Relaxed structures from a DFT study of the reaction AsH2C(CH3)3(g) → AsHC(CH3)3* + H* (dissociative adsorption) at the two atoms of one dimer (bare As and bare As) on clean GaAs(001)-c(4×4)β

They can include metastable forms and reference structures, such as a clean host or a free molecule. Learned potentials proposed many of the starting structures, and made any amorphous part.

A slab (As39C4Ga24H23), relaxed in r2SCAN+rVV10 with the first 28 atoms held:
90
Lattice="11.2954 0 0 0 11.2954 0 0 0 30" pbc="T T F"
H 0.589 0.589 6
H 6.237 0.589 6
H 2.235 2.235 6
H 7.882 2.235 6
H 5.058 5.058 6
H 10.706 5.058 6
H 0.589 6.237 6
H 6.237 6.237 6
H 2.235 7.882 6
H 7.882 7.882 6
H 5.058 10.706 6
H 10.706 10.706 6
As 1.412 1.412 6.994
As 7.06 1.412 6.994
As 4.236 4.236 6.994
As 9.883 4.236 6.994
As 1.412 7.06 6.994
As 7.06 7.06 6.994
As 4.236 9.883 6.994
As 9.883 9.883 6.994
Ga 2.824 0 8.406
Ga 8.472 0 8.406
Ga 0 2.824 8.406
Ga 5.648 2.824 8.406
Ga 2.824 5.648 8.406
Ga 8.472 5.648 8.406
Ga 0 8.472 8.406
Ga 5.648 8.472 8.406
As 9.88 1.427 9.82
As 4.218 1.474 9.818
As 1.473 4.219 9.819
As 7.09 4.202 9.815
As 4.202 7.089 9.815
As 9.893 7.11 9.816
As 1.428 9.879 9.82
As 7.111 9.892 9.815
Ga 5.686 0.059 11.175
Ga 5.61 5.61 11.18
Ga 0.06 5.685 11.18
Ga 8.622 8.621 11.249
Ga 0.045 0.043 11.251
Ga 2.894 2.894 11.311
Ga 8.547 2.872 11.253
Ga 2.872 8.545 11.254
As 7.105 7.102 12.397
As 10.017 4.239 12.594
As 4.243 10.016 12.591
As 1.461 1.457 12.66
As 7.1 1.454 12.65
As 1.451 7.104 12.655
As 4.268 4.268 12.804
As 9.984 9.98 12.805
Ga 8.516 5.708 13.748
Ga 5.708 8.513 13.745
Ga 2.87 0.07 14.122
Ga 0.074 2.866 14.123
Ga 8.613 0.256 14.166
Ga 5.602 2.667 14.174
Ga 2.665 5.601 14.172
Ga 0.255 8.613 14.181
As 7.174 4.398 15.276
As 9.806 7.053 15.288
As 4.4 7.174 15.279
As 7.057 9.804 15.286
As 4.196 1.382 15.721
As 10.019 1.557 15.694
As 1.384 4.193 15.723
As 1.562 10.024 15.7
As 6.191 6.19 16.718
As 8.01 8.004 16.736
As 8.913 3.478 16.795
As 10.742 5.314 16.794
As 3.482 8.913 16.797
As 5.317 10.741 16.793
H 0.305 0.28 18.135
H 9.119 10.957 18.051
As 10.965 8.704 18.774
C 9.128 10.862 19.141
C 0.263 0.176 19.221
H 8.357 10.144 19.431
H 0.962 8.479 19.545
H 8.851 0.542 19.557
H 0.015 1.157 19.64
H 1.258 11.197 19.579
H 10.167 7.833 19.733
C 10.507 10.453 19.655
C 10.491 10.319 21.172
H 9.744 9.597 21.505
H 0.168 10.005 21.555
H 10.248 11.288 21.624

A slab (As39C4Ga24H23), relaxed in r2SCAN+rVV10 with the first 28 atoms held:
90
Lattice="11.2954 0 0 0 11.2954 0 0 0 30" pbc="T T F"
H 0.589 0.589 6
H 6.237 0.589 6
H 2.235 2.235 6
H 7.882 2.235 6
H 5.058 5.058 6
H 10.706 5.058 6
H 0.589 6.237 6
H 6.237 6.237 6
H 2.235 7.882 6
H 7.882 7.882 6
H 5.058 10.706 6
H 10.706 10.706 6
As 1.412 1.412 6.994
As 7.06 1.412 6.994
As 4.236 4.236 6.994
As 9.883 4.236 6.994
As 1.412 7.06 6.994
As 7.06 7.06 6.994
As 4.236 9.883 6.994
As 9.883 9.883 6.994
Ga 2.824 0 8.406
Ga 8.472 0 8.406
Ga 0 2.824 8.406
Ga 5.648 2.824 8.406
Ga 2.824 5.648 8.406
Ga 8.472 5.648 8.406
Ga 0 8.472 8.406
Ga 5.648 8.472 8.406
As 9.879 1.428 9.82
As 4.219 1.474 9.818
As 1.473 4.219 9.818
As 7.09 4.202 9.815
As 4.202 7.089 9.815
As 9.893 7.11 9.816
As 1.427 9.879 9.82
As 7.111 9.892 9.815
Ga 5.687 0.06 11.176
Ga 5.61 5.61 11.18
Ga 0.06 5.684 11.179
Ga 8.621 8.621 11.249
Ga 0.044 0.044 11.251
Ga 2.894 2.894 11.311
Ga 8.546 2.872 11.253
Ga 2.872 8.545 11.253
As 7.104 7.103 12.398
As 10.017 4.238 12.595
As 4.243 10.015 12.589
As 1.459 1.459 12.66
As 7.101 1.453 12.651
As 1.452 7.1 12.653
As 4.268 4.269 12.804
As 9.982 9.982 12.804
Ga 8.515 5.708 13.747
Ga 5.708 8.514 13.747
Ga 2.873 0.073 14.117
Ga 0.073 2.865 14.126
Ga 8.613 0.256 14.171
Ga 5.603 2.667 14.173
Ga 2.667 5.603 14.175
Ga 0.256 8.614 14.173
As 7.175 4.399 15.278
As 9.804 7.054 15.289
As 4.398 7.177 15.281
As 7.056 9.804 15.288
As 4.196 1.384 15.72
As 10.021 1.557 15.701
As 1.385 4.194 15.724
As 1.563 10.026 15.691
As 6.189 6.189 16.719
As 8.003 8.002 16.741
As 8.913 3.478 16.798
As 10.743 5.314 16.795
As 3.477 8.915 16.801
As 5.316 10.743 16.793
H 10.86 8.798 17.725
H 9.292 10.799 18.034
H 0.433 0.251 18.175
C 9.252 10.795 19.126
As 0.002 8.684 19.178
C 0.349 0.23 19.263
H 8.913 0.493 19.447
H 8.502 10.067 19.44
H 0.04 1.229 19.592
H 10.022 7.942 19.551
H 1.339 0.033 19.681
C 10.618 10.496 19.73
C 10.534 10.483 21.254
H 10.213 0.171 21.612
H 9.812 9.746 21.613
H 0.208 10.264 21.709

A slab (As39C4Ga24H23), relaxed in r2SCAN+rVV10 with the first 28 atoms held:
90
Lattice="11.2954 0 0 0 11.2954 0 0 0 30" pbc="T T F"
H 0.589 0.589 6
H 6.237 0.589 6
H 2.235 2.235 6
H 7.882 2.235 6
H 5.058 5.058 6
H 10.706 5.058 6
H 0.589 6.237 6
H 6.237 6.237 6
H 2.235 7.882 6
H 7.882 7.882 6
H 5.058 10.706 6
H 10.706 10.706 6
As 1.412 1.412 6.994
As 7.06 1.412 6.994
As 4.236 4.236 6.994
As 9.883 4.236 6.994
As 1.412 7.06 6.994
As 7.06 7.06 6.994
As 4.236 9.883 6.994
As 9.883 9.883 6.994
Ga 2.824 0 8.406
Ga 8.472 0 8.406
Ga 0 2.824 8.406
Ga 5.648 2.824 8.406
Ga 2.824 5.648 8.406
Ga 8.472 5.648 8.406
Ga 0 8.472 8.406
Ga 5.648 8.472 8.406
As 9.88 1.427 9.821
As 4.218 1.474 9.818
As 1.474 4.218 9.819
As 7.09 4.202 9.815
As 4.202 7.09 9.816
As 9.893 7.111 9.814
As 1.429 9.878 9.821
As 7.11 9.892 9.816
Ga 5.682 0.06 11.177
Ga 5.611 5.61 11.18
Ga 0.06 5.686 11.177
Ga 8.623 8.622 11.248
Ga 0.046 0.043 11.251
Ga 2.894 2.892 11.312
Ga 8.546 2.874 11.253
Ga 2.875 8.546 11.255
As 7.107 7.104 12.397
As 7.097 1.455 12.649
As 10.016 4.243 12.591
As 4.241 10.017 12.597
As 1.46 1.457 12.662
As 1.454 7.101 12.653
As 4.269 4.267 12.804
As 9.984 9.981 12.804
Ga 8.517 5.71 13.75
Ga 5.714 8.517 13.747
Ga 2.868 0.073 14.13
Ga 0.069 2.868 14.119
Ga 8.611 0.259 14.163
Ga 5.602 2.667 14.176
Ga 2.666 5.598 14.173
Ga 0.258 8.613 14.174
As 7.177 4.401 15.282
As 9.808 7.055 15.294
As 4.409 7.17 15.275
As 7.062 9.806 15.29
As 4.197 1.383 15.729
As 10.019 1.555 15.687
As 1.384 4.189 15.722
As 1.564 10.014 15.706
As 6.195 6.192 16.724
As 8.915 3.474 16.794
As 10.745 5.308 16.798
As 8.014 8.011 16.75
As 3.494 8.904 16.794
As 5.321 10.741 16.797
H 10.478 10.253 17.726
H 0.856 0.942 17.999
H 9.074 0.262 18.765
H 11.04 1.982 18.898
C 0.565 1.267 19
H 1.633 10.031 19.008
As 9.914 10.343 19.138
H 1.418 1.796 19.444
C 0.174 0.09 19.883
C 1.334 10.4 19.992
H 2.202 10.897 20.44
H 1.082 9.539 20.616
H 10.213 1.277 21.209
C 11.05 0.577 21.267
H 0.591 1.099 21.744
H 10.758 11.044 21.917

A slab (As39C4Ga24H23), relaxed in r2SCAN+rVV10 with the first 28 atoms held:
90
Lattice="11.2954 0 0 0 11.2954 0 0 0 30" pbc="T T F"
H 0.589 0.589 6
H 6.237 0.589 6
H 2.235 2.235 6
H 7.882 2.235 6
H 5.058 5.058 6
H 10.706 5.058 6
H 0.589 6.237 6
H 6.237 6.237 6
H 2.235 7.882 6
H 7.882 7.882 6
H 5.058 10.706 6
H 10.706 10.706 6
As 1.412 1.412 6.994
As 7.06 1.412 6.994
As 4.236 4.236 6.994
As 9.883 4.236 6.994
As 1.412 7.06 6.994
As 7.06 7.06 6.994
As 4.236 9.883 6.994
As 9.883 9.883 6.994
Ga 2.824 0 8.406
Ga 8.472 0 8.406
Ga 0 2.824 8.406
Ga 5.648 2.824 8.406
Ga 2.824 5.648 8.406
Ga 8.472 5.648 8.406
Ga 0 8.472 8.406
Ga 5.648 8.472 8.406
As 9.88 1.436 9.825
As 4.221 1.464 9.824
As 1.464 4.221 9.824
As 7.087 4.209 9.811
As 4.21 7.087 9.811
As 9.881 7.116 9.809
As 1.435 9.88 9.823
As 7.114 9.882 9.81
Ga 0.048 0.047 11.25
Ga 5.68 0.026 11.176
Ga 8.547 2.895 11.25
Ga 5.605 5.604 11.186
Ga 0.026 5.684 11.174
Ga 2.894 8.548 11.248
Ga 2.893 2.893 11.309
Ga 8.629 8.629 11.256
As 7.107 7.105 12.394
As 7.108 1.439 12.598
As 9.975 4.276 12.633
As 1.44 7.11 12.598
As 4.267 9.978 12.636
As 1.463 1.46 12.666
As 4.265 4.264 12.809
As 9.993 9.99 12.813
Ga 8.482 5.762 13.821
Ga 5.752 8.476 13.812
Ga 2.878 0.068 14.128
Ga 8.613 0.29 14.148
Ga 5.63 2.631 14.126
Ga 0.069 2.884 14.112
Ga 2.63 5.63 14.125
Ga 0.293 8.612 14.154
As 7.126 4.334 15.263
As 4.333 7.126 15.267
As 9.874 7.115 15.293
As 7.107 9.868 15.278
As 4.224 1.382 15.707
As 10.017 1.586 15.692
As 1.386 4.217 15.701
As 1.58 10.012 15.71
H 4.569 4.567 16.681
As 8.896 3.491 16.782
As 10.745 5.321 16.776
As 5.65 5.648 16.783
As 8.21 8.218 16.774
As 3.503 8.899 16.788
As 5.339 10.745 16.783
As 9.63 9.916 17.84
H 8.348 10.52 18.417
H 0.226 7.609 18.54
H 0.974 9.145 18.997
H 9.145 7.078 19.325
C 0.253 8.386 19.308
C 10.168 8.987 19.557
C 9.187 7.922 20.019
H 8.176 8.32 20.133
H 0.626 7.924 20.229
H 10.916 10.921 20.245
C 10.263 10.113 20.584
H 9.282 10.537 20.809
H 9.506 7.527 20.99
H 10.683 9.72 21.517

A slab (As39C4Ga24H23), relaxed in r2SCAN+rVV10 with the first 28 atoms held:
90
Lattice="11.2954 0 0 0 11.2954 0 0 0 30" pbc="T T F"
H 0.589 0.589 6
H 6.237 0.589 6
H 2.235 2.235 6
H 7.882 2.235 6
H 5.058 5.058 6
H 10.706 5.058 6
H 0.589 6.237 6
H 6.237 6.237 6
H 2.235 7.882 6
H 7.882 7.882 6
H 5.058 10.706 6
H 10.706 10.706 6
As 1.412 1.412 6.994
As 7.06 1.412 6.994
As 4.236 4.236 6.994
As 9.883 4.236 6.994
As 1.412 7.06 6.994
As 7.06 7.06 6.994
As 4.236 9.883 6.994
As 9.883 9.883 6.994
Ga 2.824 0 8.406
Ga 8.472 0 8.406
Ga 0 2.824 8.406
Ga 5.648 2.824 8.406
Ga 2.824 5.648 8.406
Ga 8.472 5.648 8.406
Ga 0 8.472 8.406
Ga 5.648 8.472 8.406
As 9.881 1.435 9.823
As 4.22 1.465 9.825
As 1.464 4.221 9.825
As 7.087 4.21 9.811
As 4.21 7.087 9.811
As 9.882 7.114 9.811
As 1.435 9.881 9.822
As 7.115 9.882 9.81
Ga 0.048 0.049 11.249
Ga 5.68 0.026 11.175
Ga 8.547 2.894 11.246
Ga 5.605 5.605 11.187
Ga 0.026 5.68 11.179
Ga 2.892 8.547 11.246
Ga 2.895 2.895 11.311
Ga 8.628 8.628 11.257
As 7.106 7.104 12.397
As 7.107 1.442 12.597
As 9.977 4.265 12.636
As 1.44 7.109 12.6
As 4.266 9.978 12.631
As 1.463 1.461 12.664
As 4.267 4.267 12.812
As 9.994 9.992 12.811
Ga 8.485 5.755 13.816
Ga 5.75 8.482 13.811
Ga 2.879 0.068 14.122
Ga 8.619 0.3 14.142
Ga 5.633 2.634 14.128
Ga 0.072 2.876 14.123
Ga 2.635 5.635 14.128
Ga 0.301 8.62 14.152
As 7.132 4.334 15.27
As 4.332 7.134 15.272
As 9.879 7.115 15.277
As 7.105 9.884 15.268
As 4.222 1.385 15.702
As 10.02 1.573 15.705
As 1.384 4.224 15.704
As 1.578 10.025 15.708
H 4.56 4.561 16.664
As 8.165 8.181 16.718
As 8.905 3.496 16.792
As 10.749 5.338 16.78
As 5.641 5.642 16.784
As 3.498 8.909 16.796
As 5.337 10.752 16.781
H 8.641 10.764 18.028
As 9.597 9.583 18.136
H 6.817 8.441 19.23
H 8.781 6.819 19.323
H 7.003 10.091 19.839
C 8.839 8.921 19.895
H 10.343 7.339 19.973
C 7.325 9.057 19.977
C 9.261 7.466 20.063
H 9.232 10.848 20.838
H 10.595 9.72 20.918
H 6.979 8.723 20.963
C 9.506 9.796 20.954
H 8.962 7.106 21.053
H 9.182 9.476 21.95

A slab (As39C4Ga24H23), relaxed in r2SCAN+rVV10 with the first 28 atoms held:
90
Lattice="11.2954 0 0 0 11.2954 0 0 0 30" pbc="T T F"
H 0.589 0.589 6
H 6.237 0.589 6
H 2.235 2.235 6
H 7.882 2.235 6
H 5.058 5.058 6
H 10.706 5.058 6
H 0.589 6.237 6
H 6.237 6.237 6
H 2.235 7.882 6
H 7.882 7.882 6
H 5.058 10.706 6
H 10.706 10.706 6
As 1.412 1.412 6.994
As 7.06 1.412 6.994
As 4.236 4.236 6.994
As 9.883 4.236 6.994
As 1.412 7.06 6.994
As 7.06 7.06 6.994
As 4.236 9.883 6.994
As 9.883 9.883 6.994
Ga 2.824 0 8.406
Ga 8.472 0 8.406
Ga 0 2.824 8.406
Ga 5.648 2.824 8.406
Ga 2.824 5.648 8.406
Ga 8.472 5.648 8.406
Ga 0 8.472 8.406
Ga 5.648 8.472 8.406
As 9.878 1.437 9.826
As 4.218 1.466 9.822
As 1.467 4.217 9.821
As 7.085 4.212 9.808
As 4.212 7.086 9.809
As 9.885 7.113 9.812
As 1.438 9.877 9.826
As 7.113 9.884 9.812
Ga 0.043 0.041 11.249
Ga 5.683 0.04 11.175
Ga 8.55 2.908 11.246
Ga 5.605 5.606 11.187
Ga 0.042 5.684 11.175
Ga 2.909 8.55 11.249
Ga 2.889 2.889 11.311
Ga 8.628 8.628 11.256
As 7.104 7.105 12.397
As 7.098 1.468 12.595
As 9.989 4.277 12.631
As 1.471 7.096 12.599
As 4.277 9.989 12.636
As 1.453 1.454 12.664
As 4.26 4.261 12.809
As 9.987 9.986 12.814
Ga 8.472 5.741 13.81
Ga 5.737 8.467 13.816
Ga 2.86 0.056 14.124
Ga 8.585 0.294 14.128
Ga 5.6 2.628 14.141
Ga 0.053 2.863 14.122
Ga 0.294 8.583 14.128
Ga 2.628 5.598 14.151
As 7.129 4.33 15.267
As 4.335 7.118 15.277
As 9.883 7.099 15.272
As 7.102 9.88 15.27
As 4.197 1.367 15.712
As 9.993 1.555 15.695
As 1.363 4.19 15.713
As 1.557 9.991 15.698
As 6.065 6.046 16.699
H 9.668 9.666 16.676
As 8.893 3.482 16.789
As 10.737 5.322 16.787
As 8.587 8.586 16.798
As 3.486 8.894 16.787
As 5.328 10.737 16.784
H 5.591 3.476 18.036
As 4.634 4.657 18.133
H 7.415 5.784 19.224
H 5.465 7.431 19.291
H 7.212 4.148 19.863
C 5.387 5.335 19.888
H 3.898 6.932 19.942
C 6.899 5.187 19.98
C 4.978 6.796 20.037
H 4.968 3.422 20.848
H 3.618 4.566 20.909
C 4.705 4.477 20.952
H 7.243 5.537 20.961
H 5.277 7.165 21.024
H 5.029 4.803 21.947
